Simulation summary

| crystal | space group | system | functional | average nearest-neighbour interatomic distance [angstrom] | slab thickness between the outermost nuclei [angstrom] | shortest nearest-neighbor distance [angstrom] |
|---|---|---|---|---|---|---|
| CaCo2P2 | I4/mmm | (100) surface, 5.8 Å film | DFT-PBE | 2.307 | 4.519 | 2.099 |
| InTi$_{2}$C MAX phase | - | (11-20) face, 6.2 Å thin film | DFT-PBEsol | 2.248 | 4.529 | 1.978 |
| ZnMg$_{2}$S$_{3}$ | P-3m1 | (11-20) face, 5.4 Å thin film | DFT-PBEsol | 2.466 | 3.754 | 2.423 |
| K$_{2}$TiF$_{6}$ (potassium fluorotitanate) | P-3m1 | (10-10) face, 10.1 Å thin film | DFT-PBE | 2.080 | 8.259 | 1.868 |
| In3Al2NAs4 | R3m | (010) surface, 6.0 Å film | DFT-PBEsol | 2.386 | 4.929 | 2.082 |
| CsCl-type AlIr | - | (110) face, 10.6 Å thin film | DFT-PBEsol | 2.544 | 8.735 | 2.493 |
| VTa$_{2}$C$_{3}$ | Immm | (001) face, 9.2 Å thin film | DFT-PBEsol | 2.115 | 7.670 | 2.064 |
| Al5GaN6 | P31m | (10-10) surface, 14.1 Å film | DFT-PBEsol | 1.865 | 12.61 | 1.789 |
| geikielite (magnesium titanate) | R-3 | (0001) face, 9.2 Å thin film | DFT-PBEsol | 1.888 | 7.277 | 1.836 |
| Heusler SnAg$_{2}$Li | - | (110) face, 6.9 Å thin film | DFT-PBEsol | 2.747 | 5.030 | 2.674 |
| CuZrSi$_{2}$ | P4/nmm | (100) face, 7.4 Å thin film | DFT-PBEsol | 2.452 | 5.698 | 2.264 |
| CuPt-ordered In$_{0.5}$Al$_{0.5}$P | - | (11-20) face, 6.1 Å thin film | DFT-PBE | 2.404 | 4.656 | 2.340 |